Calculations on ZrMn4In in F-43m, No. 216 (↑↑↓↓ spin order) with HSEsol yield a density of states within about 0.2 eV of the Fermi level of 0.641 states/eV per atom and a largest spin moment on one atom of 3.174 μB. Calculations on Fe4Co4PtNi in Amm2, No. 38 with v2-sregTM yield a density of states within about 0.2 eV of the Fermi level of 0.814 states/eV per atom, a spin polarisation near the Fermi level of -59.59 % and a largest spin moment on one atom of 2.754 μB.